Simulation summary

Within AM05, NbVRh4Sn2 (Cmmm) (remark: not the ground state; doubtful: it includes the strain energy of another functional's geometry) is found to have a ΔHf of -0.44 eV/atom. Within PET-OMAD-S (machine-learned potential), AgInS2 (P-4m2) is found to have a ΔHf of -0.42 eV/atom. BaAgN₂ (P4/mmm) was studied in WC, where its ΔHf equals 0.33 eV/atom. Within vdW-DF3-opt2, ordered InAs₀.₈Sb₀.₂ (Imm2) is found to have a ΔHf of -0.17 eV/atom. Within vdW-DF-C09, SrMoF6 (I4/m) (remark: doubtful: it includes the strain energy of another functional's geometry) is found to have a ΔHf of -3.10 eV/atom. Within DFT-PBEsol, YSc₂InN (P4/mmm) is found to have a ΔHf of -1.17 eV/atom. ordered Ge₀.₄₃₇₅Si₀.₅₆₂₅ (P3m1) was studied in DFT-r2SCAN, where its ΔHf equals 0.03 eV/atom. K₃Sr₃P₂Sb (P6̄2m) was studied in DFT-r2SCAN, where its ΔHf equals -0.73 eV/atom. HfIrGe (P6̄m2) was studied in DFT-HSE06, where its ΔHf equals -0.91 eV/atom. Within DFT (LDA), SrAl₂ (P6/mmm) is found to have a ΔHf of -0.29 eV/atom. Within DFT-HSE06, LuAu₄Sn (P6/mmm) is found to have a ΔHf of -0.41 eV/atom. B₂SiGe₃P₂ (C2) was studied in MS-PBEl, where its ΔHf equals -0.05 eV/atom. Within DFT-HSE06, LaZn4Pd (F-43m) is found to have a ΔHf of -0.38 eV/atom. ordered Mo₀.₆₂₅W₀.₃₇₅ (Cmmm) was studied in PET-MAD-S 1.6 (machine-learned potential), where its ΔHf equals 0.00 eV/atom. Within DFT-PBEsol, CaFeOSe (P2₁) is found to have a ΔHf of -1.52 eV/atom. Ru₄SnN₂O (P6̄m2) was studied in OFR2, where its ΔHf equals 0.20 eV/atom. ScKF₄ (P4/mmm) was studied in MS-PBEl, where its ΔHf equals -3.42 eV/atom. Within r2SCAN+SOC, CaLaSe₂ (R3̄m) is found to have a ΔHf of -2.24 eV/atom. Within DFT (LDA), MgLaAg₂ (R3̄m) is found to have a ΔHf of -0.28 eV/atom. Ti₄ZrN₄ (I4/m) was studied in SevenNet-l3i5 (machine-learned potential), where its ΔHf equals -1.62 eV/atom. Within PET-MAD-S 1.6 (machine-learned potential), K₂SrMgP₂ (P4̄m2) is found to have a ΔHf of -0.79 eV/atom. Within r2SCAN+D4+SOC, Al2PAs (Pmn21) (remark: doubtful: it includes the strain energy of another functional's geometry) is found to have a ΔHf of -0.67 eV/atom. Within DFT-PBEsol, Au₃SeF₂ (Immm) is found to have a ΔHf of -0.28 eV/atom. Within PET-MAD-S 1.6 (machine-learned potential), YSc3Hf4Ag4 (Cm) is found to have a ΔHf of -0.13 eV/atom. Within optB86b-vdW, ZrHfRu2 (P4/mmm) is found to have a ΔHf of -0.72 eV/atom. Within PET-OMAD-S (machine-learned potential), La₃Au₃Bi₂SbH₃ (R3) is found to have a ΔHf of -0.68 eV/atom. Mg₄Rh₃Cu (R3̄m) was studied in BEEF-vdW, where its ΔHf equals -0.45 eV/atom. BaNi₃Cu₂ (P6/mmm) was studied in TM, where its ΔHf equals 0.10 eV/atom. La₂NiGa₃ (Pmm2) was studied in DFT-PBEsol, where its ΔHf equals -0.60 eV/atom. V₂TiMoS₈ (Pmm2) was studied in rVV10, where its ΔHf equals -1.03 eV/atom. Within PET-MAD-S 1.6 (machine-learned potential), CsC₂N₂Br (R3̄m) is found to have a ΔHf of -0.02 eV/atom. Within r2SCAN+rVV10, V₃Se₂ (I4/mmm) is found to have a ΔHf of -0.62 eV/atom.